According to r²SCAN+rVV10, the band of the umbrella of CH3 bonded to In (2 modes per cell) at the reacting site after the step O-H* + InMe3 → O-InMe2* + CH4 on α-cristobalite SiO₂(101) with a single-silanol density of 4.9 nm⁻² (cell area 1.6 nm²) (remark: not checked against measurements; the product may have lower forms) has an infrared band strength per cell for out-of-plane polarisation of 1.5 km/mol.

According to DFT (PBEsol), the band of the rock of BH2 bonded to two Si (mixed with the twist of BH2 bonded to two Si; one mode per cell) at the reacting site after the step B2H6(g) → BH3* + BH3(g) (at the two atoms of one dimer (bare Si and bare Si)) on Si(001)-(2×1) surface terminated with hydrogen except at the reaction site (cell area 2.4 nm²) (remark: not checked against measurements; the product may have lower forms; rough, from few k-points) has a sum of the two in-plane components of the infrared intensity per cell of 110 km/mol.